Computed values

[optB88-vdW//rev-vdW-DF2] SiH3Cl* → SiH2Cl* + H* on Ni/Si-terminated NiSi(111) with 1.9 acac per nm², 1.54 nm² cell, acac: acetylacetonate (remark: the same calculation in rev-vdW-DF2 missed its lab check on clean surfaces' barriers; getting through the layer probably has a higher barrier; the clean surface's cell may differ in width; the clean surface's value is doubtful; it binds differently on the clean surface): coverage-induced shift of the transition-state energy from its clean-surface value, both relative to the gas phase = -0.13 eV
[r²SCAN+rVV10//rev-vdW-DF2] dissociation of adsorbed Mo(CO)6 into adsorbed Mo(CO)5 and CO on the Si-terminated (112) surface of tetragonal MoSi2 carrying 4.8 I atoms per nm², 1.65 nm² cell (remark: the same calculation in rev-vdW-DF2 missed its lab check on clean surfaces' barriers; it binds differently on the clean surface): coverage-induced shift of the transition-state energy from its clean-surface value, both relative to the gas phase = 0.63 eV
[r²SCAN+rVV10//rev-vdW-DF2] elementary step *HCOOH → *COOH + *H on Ru(0001) in the presence of 1.9 adsorbed MeCp per nm², 1.59 nm² cell (remark: the same calculation in rev-vdW-DF2 missed its lab check on clean surfaces' barriers; the clean surface's cell may differ in width): coverage-induced shift of the transition-state energy from its clean-surface value, both relative to the gas phase = 0.04 eV
[optB88-vdW//rev-vdW-DF2] elementary step *CH3CH2I → *CH2CH2I + *H on Ir(111) in the presence of 1.9 adsorbed MeCp per nm², 1.61 nm² cell (remark: the same calculation in rev-vdW-DF2 missed its lab check on clean surfaces' barriers; the clean surface's cell may differ in width; further bonds break past the saddle): coverage-induced shift of the transition-state energy from its clean-surface value, both relative to the gas phase = 0.33 eV
[optB88-vdW//rev-vdW-DF2] reaction Ru(Me-amd)2(CO)2* → Ru(Me-amd)2(CO)* + CO* on Al-terminated RuAl(100) precovered with 14.9 Al per nm², 1.61 nm² cell, Me-amd: N,N'-dimethylacetamidinate (remark: the same calculation in rev-vdW-DF2 missed its lab check on clean surfaces' barriers; the saddle has no imaginary mode on a rigid slab; the surface itself rearranges; the layer is metastable; an earlier saddle may be higher; it binds differently on the clean surface): coverage-induced shift of the transition-state energy from its clean-surface value, both relative to the gas phase = -0.39 eV
[optB88-vdW//rev-vdW-DF2] surface reaction Si3H8(ads) → SiH3SiH2SiH2(ads) + H(ads) on Co/Si-terminated CoSi(100) initially covered with CO at 3.4 per nm², 1.17 nm² cell (remark: the same calculation in rev-vdW-DF2 missed its lab check on clean surfaces' barriers; the clean surface's value is doubtful): coverage-induced shift of the transition-state energy from its clean-surface value, both relative to the gas phase = 0.87 eV
[optB88-vdW//rev-vdW-DF2] Ni(CH2CHCH2)2* dissociation into Ni(CH2CHCH2)(CH2CCH2)* and H* on Si-terminated NiSi2(111) with 7.8 preadsorbed Cl atoms per nm², 1.15 nm² cell (remark: the same calculation in rev-vdW-DF2 missed its lab check on clean surfaces' barriers; the surface itself rearranges; the layer rearranges into a higher form than its reference, and a lower one may exist; it binds differently on the clean surface): coverage-induced shift of the transition-state energy from its clean-surface value, both relative to the gas phase = 3.35 eV
[RPBE//rev-vdW-DF2] SiH3N(CH3)2* dissociation into SiH2N(CH3)2* and H* on Si-terminated TaSi2(10-12) with 7.9 preadsorbed Br atoms per nm², 1.53 nm² cell (remark: the layer has a lower arrangement that the search missed; the surface itself rearranges; the layer rearranges into a higher form than its reference, and a lower one may exist; may include a further rebuilding of the surface; it binds differently on the clean surface): coverage-induced shift of the transition-state energy from its clean-surface value, both relative to the gas phase = 2.82 eV
[optB88-vdW//rev-vdW-DF2] the reaction CH3CH(CH3)OH* → CH3C(CH3)OH* + H* on Rh(111) precovered with 1.9 acac per nm², 1.57 nm² cell, acac: acetylacetonate (remark: the same calculation in rev-vdW-DF2 missed its lab check on clean surfaces' barriers; the barrier may be too high, as the path starts above the reactants' lowest state; the clean surface's cell may differ in width): coverage-induced shift of the transition-state energy from its clean-surface value, both relative to the gas phase = 0.09 eV
[r²SCAN+rVV10//rev-vdW-DF2] reaction TiCpCl3* → Ti(cyclo[CCHCHCHCH])Cl3* + H* on Al-terminated γ-TiAl(110) precovered with 7.3 Cl per nm², 1.37 nm² cell (remark: the same calculation in rev-vdW-DF2 missed its lab check on clean surfaces' barriers; the surface itself rearranges; the energy of spin polarization is rev-vdW-DF2's; counts from the reactant's rearranged layer; the top may be too high, as its layer is in a higher form than the reactant's; the search may have missed a lower arrangement of the layer; may include a further rebuilding of the surface; the layer is metastable; the slab's lower magnetic state isn't used): coverage-induced shift of the transition-state energy from its clean-surface value, both relative to the gas phase = 0.04 eV
[optB88-vdW//rev-vdW-DF2] the reaction Si3H8* → SiH3SiH2SiH2* + H* on Si-terminated tetragonal WSi2(112) precovered with 6.4 Br per nm², 1.24 nm² cell (remark: the same calculation in rev-vdW-DF2 missed its lab check on clean surfaces' barriers; the layer has a lower arrangement that the search missed; the surface itself rearranges; the layer rearranges into a higher form than its reference, and a lower one may exist; the saddle is mainly another motion than the bond's breaking; it binds differently on the clean surface): coverage-induced shift of the transition-state energy from its clean-surface value, both relative to the gas phase = 1.10 eV
[optB88-vdW//rev-vdW-DF2] SiH2I2* → SiH2I* + I* over Si-terminated NbSi2(10-12) in the presence of 3.9 N(CH3)2 per nm², 1.53 nm² cell (remark: the same calculation in rev-vdW-DF2 missed its lab check on clean surfaces' barriers; the layer rearranges into a higher form than its reference, and a lower one may exist; only an estimate, as no saddle converged; it binds differently on the clean surface): coverage-induced shift of the transition-state energy from its clean-surface value, both relative to the gas phase = 1.81 eV
[r²SCAN+rVV10//rev-vdW-DF2] reaction MoH2Cp2* → MoH2(cyclo[CCHCHCHCH])(Cp)* + H* on Mo(321) precovered with 10.8 NH per nm², 1.67 nm² cell (remark: the same calculation in rev-vdW-DF2 missed its lab check on clean surfaces' barriers; it binds differently on the clean surface): coverage-induced shift of the transition-state energy from its clean-surface value, both relative to the gas phase = 4.70 eV
[RPBE//rev-vdW-DF2] the reaction SiH4* → SiH3* + H* on Si-terminated Mo3Si(110) precovered with 8.9 Si per nm², 1.35 nm² cell (remark: it binds differently on the clean surface): coverage-induced shift of the transition-state energy from its clean-surface value, both relative to the gas phase = 1.28 eV
[rev-vdW-DF2] reaction SiH3N(CH3)2* → N(CH3)2* + SiH3* on Si-terminated C54-TiSi2(111) precovered with 8.8 Br per nm², 1.36 nm² cell (remark: this method missed its lab check on clean surfaces' barriers; the layer has a lower arrangement that the search missed; the surface itself rearranges; the layer rearranges into a higher form than its reference, and a lower one may exist; the search may have missed a lower arrangement of the layer; may include a further rebuilding of the surface; the layer is metastable; only an estimate, as no saddle converged; it binds differently on the clean surface; the clean surface's value is doubtful): coverage-induced shift of the transition-state energy from its clean-surface value, both relative to the gas phase = 2.23 eV
[optB88-vdW//rev-vdW-DF2] reaction Si2H6* → 2 SiH3* on Si-terminated IrSi(011) (axes b < a < c) precovered with 4.4 PF3 per nm², 1.57 nm² cell (remark: the same calculation in rev-vdW-DF2 missed its lab check on clean surfaces' barriers; only an estimate, as no saddle converged; it binds differently on the clean surface; the clean surface's value is doubtful; further bonds break past the saddle): coverage-induced shift of the transition-state energy from its clean-surface value, both relative to the gas phase = 0.74 eV
[rev-vdW-DF2] transfer of one hydrogen atom from AlH(CH3)2* to the surface, leaving Al(CH3)2*, on Cl-modified IrAl(110) (Al/Ir-terminated, 7.8 preadsorbed Cl/nm²), 1.02 nm² cell (remark: this method missed its lab check on clean surfaces' barriers; the saddle has no imaginary mode on a rigid slab; the layer rearranges into a higher form than its reference, and a lower one may exist; the clean surface was searched harder than the layer; the saddle is mainly another motion than the bond's breaking; it binds differently on the clean surface; the clean surface's value is doubtful): coverage-induced shift of the transition-state energy from its clean-surface value, both relative to the gas phase = 0.89 eV